Simulation summary

- CoPd7 (Fm-3m, cubic): BLYP (remark: doubtful) near-Fermi-level density of states (DOS, window half-width ≈ 0.2 eV) 1.679 states/eV per atom
- Mg2Sn (P63/mmc, hexagonal), on the lattice of Mg2Ga: LDA (remark: doubtful) near-Fermi-level density of states (DOS, window half-width ≈ 0.2 eV) 0.342 states/eV per atom
- TiRu5 (P-62m, hexagonal): PBEsol near-Fermi-level density of states (DOS, window half-width ≈ 0.2 eV) 1.216 states/eV per atom, direction-averaged Drude plasma frequency 4.763 eV, free-carrier plasma energy in the ab plane 4.537 eV, unscreened plasma frequency along c 5.184 eV, directionally averaged resistivity–mean free path product 7.147 10⁻¹⁶ Ω m², ρ0λ within the basal plane 8.163 10⁻¹⁶ Ω m²
- NbPd (P4/nmm): AM05 near-Fermi-level density of states (DOS, window half-width ≈ 0.2 eV) 0.787 states/eV per atom, mean carrier speed at the Fermi energy 3.620 10⁵ m/s
- NiSi2 (Pnnm, orthorhombic), on the lattice of PtSi2: LDA near-Fermi-level density of states (DOS, window half-width ≈ 0.2 eV) 0.415 states/eV per atom
- HfV3C2N2 (P3m1): r²SCAN-L near-Fermi-level density of states (DOS, window half-width ≈ 0.2 eV) 0.725 states/eV per atom
- Al4AsBi3 (R3m, rhombohedral): r2SCAN near-Fermi-level density of states (DOS, window half-width ≈ 0.2 eV) 0.023 states/eV per atom
- VWSi2C4 (P3m1): SCAN near-Fermi-level density of states (DOS, window half-width ≈ 0.2 eV) 0.298 states/eV per atom